Compound	Space group	Method	Result
Y2CuAuO4	No. 187	r²SCAN	rms thermal displacement of O atoms parallel to c at 298 K 0.083 Å; rms thermal displacement of O atoms normal to the c axis at 298 K 0.093 Å
NiV2Te2O10	No. 2	r²SCAN+U	√⟨u_a²⟩ of Ni at 298 K 0.072 Å; root-mean-square displacement of nickel atoms along b at 298 K 0.075 Å; rms thermal displacement of Ni atoms parallel to c at 298 K 0.072 Å; √⟨u_a²⟩ of V at 298 K 0.070 Å; root-mean-square displacement of vanadium atoms along b at 298 K 0.067 Å; rms thermal displacement of V atoms parallel to c at 298 K 0.068 Å
SrNi(SO4)2	No. 148	r²SCAN+U	rms thermal displacement of Sr atoms parallel to c at 298 K 0.117 Å; rms thermal displacement of Sr atoms normal to the c axis at 298 K 0.096 Å; rms thermal displacement of Ni atoms parallel to c at 298 K 0.082 Å; rms thermal displacement of Ni atoms normal to the c axis at 298 K 0.074 Å; rms thermal displacement of S atoms parallel to c at 298 K 0.079 Å; rms thermal displacement of S atoms normal to the c axis at 298 K 0.069 Å
RbAuI3	No. 12	r²SCAN+rVV10	√⟨u_a²⟩ of Rb at 298 K 0.207 Å; root-mean-square displacement of rubidium atoms along b at 298 K 0.249 Å; rms thermal displacement of Rb atoms parallel to c at 298 K 0.225 Å; √⟨u_a²⟩ of Au at 298 K 0.152 Å; root-mean-square displacement of gold atoms along b at 298 K 0.161 Å; rms thermal displacement of Au atoms parallel to c at 298 K 0.160 Å
ErMoO4F	P21/c	r²SCAN	√⟨u_a²⟩ of Er at 298 K 0.073 Å; root-mean-square displacement of erbium atoms along b at 298 K 0.076 Å; rms thermal displacement of Er atoms parallel to c at 298 K 0.067 Å; √⟨u_a²⟩ of Mo at 298 K 0.076 Å; root-mean-square displacement of molybdenum atoms along b at 298 K 0.068 Å; rms thermal displacement of Mo atoms parallel to c at 298 K 0.073 Å
YMn2O5	No. 55	r²SCAN+U	√⟨u_a²⟩ of O at 298 K 0.077 Å; root-mean-square displacement of oxygen atoms along b at 298 K 0.071 Å; rms thermal displacement of O atoms parallel to c at 298 K 0.065 Å
MoTeO6	No. 148	r²SCAN	rms thermal displacement of Mo atoms parallel to c at 298 K 0.053 Å; rms thermal displacement of Mo atoms normal to the c axis at 298 K 0.055 Å; rms thermal displacement of Te atoms parallel to c at 298 K 0.053 Å; rms thermal displacement of Te atoms normal to the c axis at 298 K 0.054 Å; rms thermal displacement of O atoms parallel to c at 298 K 0.078 Å; rms thermal displacement of O atoms normal to the c axis at 298 K 0.077 Å
ZrMoGe	No. 62	r²SCAN	√⟨u_a²⟩ of Zr at 298 K 0.062 Å; root-mean-square displacement of zirconium atoms along b at 298 K 0.060 Å; rms thermal displacement of Zr atoms parallel to c at 298 K 0.062 Å; √⟨u_a²⟩ of Mo at 298 K 0.057 Å; root-mean-square displacement of molybdenum atoms along b at 298 K 0.062 Å; rms thermal displacement of Mo atoms parallel to c at 298 K 0.053 Å
ScGaCr2O6	No. 146	r²SCAN+U	rms thermal displacement of Sc atoms parallel to c at 298 K 0.064 Å; rms thermal displacement of Sc atoms normal to the c axis at 298 K 0.060 Å; rms thermal displacement of Ga atoms parallel to c at 298 K 0.062 Å; rms thermal displacement of Ga atoms normal to the c axis at 298 K 0.057 Å; rms thermal displacement of Cr atoms parallel to c at 298 K 0.055 Å; rms thermal displacement of Cr atoms normal to the c axis at 298 K 0.052 Å
Sr5Co2N4	P4/ncc	r²SCAN	rms thermal displacement of Sr atoms parallel to c at 298 K 0.095 Å; rms thermal displacement of Sr atoms normal to the c axis at 298 K 0.093 Å; rms thermal displacement of Co atoms parallel to c at 298 K 0.084 Å; rms thermal displacement of Co atoms normal to the c axis at 298 K 0.093 Å; rms thermal displacement of N atoms parallel to c at 298 K 0.093 Å; rms thermal displacement of N atoms normal to the c axis at 298 K 0.113 Å
Ca2GaIrO6	No. 14	r²SCAN	√⟨u_a²⟩ of Ca at 298 K 0.081 Å; root-mean-square displacement of calcium atoms along b at 298 K 0.078 Å; rms thermal displacement of Ca atoms parallel to c at 298 K 0.080 Å; √⟨u_a²⟩ of Ga at 298 K 0.066 Å; root-mean-square displacement of gallium atoms along b at 298 K 0.063 Å; rms thermal displacement of Ga atoms parallel to c at 298 K 0.062 Å
Gd3FeO6	No. 36	r²SCAN+U	√⟨u_a²⟩ of O at 298 K 0.083 Å; root-mean-square displacement of oxygen atoms along b at 298 K 0.080 Å; rms thermal displacement of O atoms parallel to c at 298 K 0.078 Å